gas-phase dissociation MeOCH2CH2OMe → CH3OCHCH2OCH3 + H, parent molecule: 1,2-dimethoxyethane by r2SCAN-D4//ωB97X-D3(BJ) (remark: not checked against measurements) => bond dissociation energy (BDE) at 0 K 3.75 eV